Simulation summary

| formula | symmetry | case | method | remark | result |
|---|---|---|---|---|---|
| MgPbSe₂ (magnesium lead selenide) | I-42d | - | r2SCANh | - | theoretical VBM–CBM gap 1.72 eV |
| tetragonal TiRh | - | +2% (001) biaxial strain | CHGNet 0.3.0 (machine-learned potential) | - | energy relative to the unstrained structure 1.117 meV/atom; ⟨σ_∥⟩ (tension positive) 0.225 GPa |
| RuFeP₂ (ruthenium iron phosphide) | P2₁/m | - | PBEsol+DMFT | - | theoretical VBM–CBM gap 0.00 eV |
| In4N2PAs | Pm | - | PET-MAD-S 1.6 (machine-learned potential) | - | average volume per atom 20.5 Å³/atom |
| Fe3Pt | Pm-3n | spins up-up-down | DFT (PBEsol) | - | mean nearest-neighbour distance 2.397 Å |
| Mg₂BeCd₃Se₆ (magnesium beryllium cadmium selenide) | P3m1 | - | DFT (r2SCAN) | - | crystallographic density D_x 4.611 g/cm^3; mean nearest-neighbour distance 2.522 Å; a-axis lattice constant 4.176 Å; lattice parameter c 20.71 Å; mean distance between the Se site and its first-shell neighbors 2.573 Å |
| In₂Ga₄AlP₇ (indium gallium aluminum phosphide) | R3m | at 1.5 gigapascals | hybrid DFT (HSE06) | - | theoretical VBM–CBM gap 2.02 eV |
| Co-Ni-Cu-Al compound CoNiCu₄Al₄ | Cm | - | DFT (LDA) | - | theoretical VBM–CBM gap 0.00 eV |
| Cr-Pt-Au compound CrPt₆Au | P4/mmm | antiferromagnetic order between adjacent (100) planes | DFT (PBEsol) | doubtful | energy relative to the FM-initialized state 17.75 meV per Cr atom |
| C₅FeSe₅ | C2/c | +2% (100) biaxial strain | DFT (r2SCAN) | - | theoretical minimum vertical band gap 1.841 eV |
| Co₂AlSi (cobalt aluminum silicide) | Fm-3m | nonmagnetic calculation | rVV10 | - | mean density of states in a window of roughly ±0.4 eV centred on E_F 0.793 states/eV per atom; E − E(FM start) 55.23 meV per Co atom |
| TaSn3SSe7 | P3m1 | +1% biaxial strain in the (0001) plane | HSE06+D3(BJ) | - | average volume per atom 23.4 Å³/atom |
| CaN₆ (calcium nitride) | Fddd | - | hybrid DFT (HSE06) | - | electron effective mass 0.78 m0 |
| CaPb₃Ge₂O₈ | C2 | +0.5% strain applied along the [010] axis | DFT (PBEsol) | doubtful | hole effective mass (harmonic mean over directions) 1.204 m0 |
| Zr-Ti-V-Pt compound ZrTiV₃Pt | R3m | - | PET-OMat-S (machine-learned potential) | - | average volume per atom 16.0 Å³/atom |
| distrontium iridium tetroxide | I4/mmm | - | r2SCAN+D3(BJ) | doubtful: the cells may be in different spin or electronic states, so their differences needn't come from the stated change | mean density of states in a window of roughly ±0.2 eV centred on E_F 0.316 states/eV per atom |